First-principles data

AuSn2Sb (R3m), (11-20) surface, 4.1 Å film by PBEsol+D3(BJ) (remark: doubtful: it includes the strain energy of another functional's geometry) => surface energy 0.90 J/m²
(101)-oriented TaW4Mo5 surface (No. 123), t_film = 6.2 Å by EAM (force field) => surface energy 2.74 J/m²
(110)-oriented MnFe3 surface (No. 123), t_film = 5.9 Å by DFT (r2SCAN) (remark: doubtful: it includes the strain energy of another functional's geometry) => surface energy 2.62 J/m²
(010)-oriented BaSrGe2 surface (No. 26), t_film = 6.3 Å by PET-MAD-S 1.6 (machine-learned potential) => surface energy 0.67 J/m²